Q: What does DD-RSH-CAM give for a sodium dopant on an aluminum site (Na$_{\mathrm{Al}}$) in zincblende AlP (space group F$\bar{4}$3m) (remark: a further charge may be stable)?
A: The lowest charge state that is stable is -2 e.

Q: What does DD-RSH-CAM give for a gallium dopant on a tin site (Ga$_{\mathrm{Sn}}$) in rutile SnO$_2$ (remark: this method missed its lab check)?
A: The lowest charge state that is stable is -1 e.

Q: What does HSE06 give for an argon interstitial defect (Ar$_{\mathrm{i}}$) in monoclinic Ga$_2$O$_3$ (remark: the carriers may be the host's own; a lower state may be missing; this method missed its lab check)?
A: The lowest charge state that is stable is 0.00 e.

Q: What does HSE06 give for an arsenic dopant on a fluorine site (As$_{\mathrm{F}}$) in CaF$_2$ (space group Fm$\bar{3}$m) (remark: a further charge may be stable)?
A: The lowest charge state that is stable is -2 e.

Task: estimate the HSE06 result for a silicon interstitial defect (Si$_{\mathrm{i}}$) in CuAu-I Ga$_{0.5}$Al$_{0.5}$As (alloy with an ordered atomic arrangement) (remark: a further charge may be stable; a lower state may be missing; this method missed its lab check).
Answer: lowest charge state that is stable 0.00 e

Task: estimate the DD-RSH-CAM result for a cobalt dopant on a zirconium site (Co$_{\mathrm{Zr}}$) in monoclinic ZrO$_2$ (space group P2$_1$/c) (remark: a further charge may be stable; this method missed its lab check).
Answer: lowest charge state that is stable -2 e

Task: estimate the HSE06 result for a cerium dopant on a molybdenum site (Ce$_{\mathrm{Mo}}$) in 2H-MoS$_2$ (remark: not checked against measurements).
Answer: lowest charge state that is stable -2 e

Q: What does r2SCAN with HSE06 band edges give for a chromium interstitial defect (Cr$_{\mathrm{i}}$) in cubic Sc$_2$O$_3$ (remark: a lower state may be missing; a further charge may be stable)?
A: The lowest charge state that is stable is 0.00 e.

Task: estimate the HSE06 result for an arsenic interstitial defect (As$_{\mathrm{i}}$) in ferroelectric NbLiO$_3$ (space group R3c) (remark: a lower state may be missing; a further charge may be stable; this method missed its lab check).
Answer: lowest charge state that is stable -1 e

Task: estimate the r2SCAN with HSE06 band edges result for a niobium dopant on a zirconium site (Nb$_{\mathrm{Zr}}$) in ordered PbZr$_{0.5}$Ti$_{0.5}$O$_3$ (space group R3m) (remark: the carriers may be the host's own; a charge may not be stable; this method missed its lab check).
Answer: lowest charge state that is stable -1 e

Task: estimate the r2SCAN+rVV10 with HSE06 band edges result for a phosphorus dopant on an arsenic site (P$_{\mathrm{As}}$) in As$_2$Se$_3$ (space group C2/m) (4i Wyckoff site, 3 Se neighbours, mean distance 2.47 Å) (remark: a charge may not be stable; the carriers may be the host's own; a further charge may be stable; this method missed its lab check).
Answer: lowest charge state that is stable -4 e

Q: What does r2SCAN+rVV10 with HSE06 band edges give for Rh on W's site in 2H-WS2 (space group P63/mmc) (remark: a charge may not be stable; a lower state may be missing)?
A: The lowest charge state that is stable is -2 e.

Task: estimate the r2SCAN with HSE06 band edges result for an iridium dopant on a silicon site (Ir$_{\mathrm{Si}}$) in alpha-Si$_3$N$_4$ (space group P31c) (Wyckoff position 6c, coordinated by 4 N at an average distance of 1.74 Å) (remark: a further charge may be stable).
Answer: lowest charge state that is stable -5 e

Task: estimate the r2SCAN+rVV10 with HSE06 band edges result for a manganese interstitial defect (Mn$_{\mathrm{i}}$) in 2H-WSe$_2$ (space group P6$_3$/mmc) (remark: a lower state may be missing; a further charge may be stable; a charge may not be stable).
Answer: lowest charge state that is stable -1 e

Task: estimate the r2SCAN with HSE06 band edges result for interstitial Cl in alpha-Al2O3 (space group R-3c) (remark: a lower state may be missing; the guest may have taken a host atom's site; a further charge may be stable).
Answer: lowest charge state that is stable -1 e

Task: estimate the HSE06 result for a germanium dopant on an aluminum site (Ge$_{\mathrm{Al}}$) in Al$_7$BN$_8$ (space group Cm) (chemically ordered alloy, 4b site, 4 N neighbors, mean bond length 1.88 Å) (remark: a charge may not be stable; the carriers may be the host's own; this method missed its lab check).
Answer: lowest charge state that is stable -2 e

Task: estimate the r2SCAN with HSE06 band edges result for a carbon interstitial defect (C$_{\mathrm{i}}$) in c-BN (remark: a lower state may be missing; a charge may not be stable).
Answer: lowest charge state that is stable -2 e

Q: What does DD-RSH-CAM give for Mg on Si's site in 4H-SiC (space group P63mc) (on the 2a site with 4 C neighbours at a mean 1.88 Å) (remark: a lower state may be missing)?
A: The lowest charge state that is stable is -2 e.

Q: What does r2SCAN with HSE06 band edges give for an arsenic dopant on a zinc site (As$_{\mathrm{Zn}}$) in cubic ZnSe?
A: The lowest charge state that is stable is -1 e.

Task: estimate the DD-RSH-CAM result for a lithium dopant on a magnesium site (Li$_{\mathrm{Mg}}$) in MgO (space group Fm$\bar{3}$m) (remark: a lower state may be missing; a further charge may be stable; this method missed its lab check).
Answer: lowest charge state that is stable -1 e

Q: What does DD-RSH-CAM give for a cobalt dopant on a zinc site (Co$_{\mathrm{Zn}}$) in GaInZnO$_4$ (space group R3m) (remark: this method missed its lab check)?
A: The lowest charge state that is stable is 0.00 e.

Q: What does HSE06 give for a silver dopant on a scandium site (Ag$_{\mathrm{Sc}}$) in ordered Sc$_{0.125}$Al$_{0.875}$N (space group Cm) (alloy with an ordered atomic arrangement)?
A: The lowest charge state that is stable is -2 e.

Q: What does r2SCAN+rVV10 with HSE06 band edges give for a chromium interstitial defect (Cr$_{\mathrm{i}}$) in rhombohedral Bi$_2$Te$_3$ (remark: a lower state may be missing; a further charge may be stable; this method missed its lab check)?
A: The lowest charge state that is stable is 0.00 e.

Task: estimate the r2SCAN with HSE06 band edges result for a tantalum dopant on a beryllium site (Ta$_{\mathrm{Be}}$) in wurtzite BeO (space group P6$_3$mc) (remark: a charge may not be stable).
Answer: lowest charge state that is stable -4 e

Task: estimate the r2SCAN with HSE06 band edges result for a tantalum interstitial defect (Ta$_{\mathrm{i}}$) in Si$_2$ON$_2$ (space group Cmc2$_1$) (remark: a lower state may be missing; a further charge may be stable).
Answer: lowest charge state that is stable -3 e

Q: What does r2SCAN+rVV10 with HSE06 band edges give for a germanium dopant on a tellurium site (Ge$_{\mathrm{Te}}$) in 2H-MoTe$_2$ (space group P6$_3$/mmc) (remark: a lower state may be missing)?
A: The lowest charge state that is stable is -1 e.

Task: estimate the r2SCAN with HSE06 band edges result for Mo on Al's site in GaAl7N8 (space group Cm) (an ordered alloy, on the 4b site with 4 N neighbours at a mean 1.89 Å) (remark: a charge may not be stable).
Answer: lowest charge state that is stable -2 e

Q: What does r2SCAN with HSE06 band edges give for Ru on Ti's site in tetragonal PbTiO3 (space group P4mm)?
A: The lowest charge state that is stable is -2 e.

Q: What does DD-RSH-CAM give for Ti on Ge's site in rutile GeO2 (space group P42/mnm) (remark: this method missed its lab check)?
A: The lowest charge state that is stable is -1 e.

Task: estimate the r2SCAN+rVV10 with HSE06 band edges result for an arsenic dopant on a cadmium site (As$_{\mathrm{Cd}}$) in hexagonal CdSe (remark: a further charge may be stable).
Answer: lowest charge state that is stable 0.00 e

Q: What does HSE06 give for a tantalum dopant on a gallium site (Ta$_{\mathrm{Ga}}$) in zincblende GaAs (space group F$\bar{4}$3m)?
A: The lowest charge state that is stable is 0.00 e.

Task: estimate the DD-RSH-CAM result for interstitial Cu in wurtzite InN (space group P63mc) (remark: a lower state may be missing; this method missed its lab check).
Answer: lowest charge state that is stable 0.00 e